First-principles data

At the r²SCAN level, orthorhombic Li$_2$Nb(PO$_4$)$_2$ [Pnnm] shows a magnetization M of 0.00 μ_B/atom.
At the r2SCAN+U level, monoclinic CsK$_2$PuBr$_6$ [P2$_1$/c] shows a magnetization M of 0.50 μ_B/atom.
According to r²SCAN, Mn2Co5SnB2 [P4/mbm] has a magnetization M of 1.03 μ_B/atom.
According to r²SCAN, Eu2Pt2In [C2/c] has a magnetization M of 2.81 μ_B/atom.
At the r2SCAN+rVV10 level, monoclinic Cs$_2$Br$_3$Cl$_6$ [C2/c] shows a magnetization M of 0.09 μ_B/atom.
According to r2SCAN+U, trigonal Rb$_3$CeV$_2$O$_8$ [P$\bar{3}$m1] has a magnetization M of 0.07 μ_B/atom.
According to r²SCAN, RuPt3 [P4/mmm] has a magnetization M of 0.00 μ_B/atom.
At the r2SCAN+rVV10 level, triclinic RbAg$_2$ReCl$_8$ [P$\bar{1}$] shows a magnetization M of 0.17 μ_B/atom.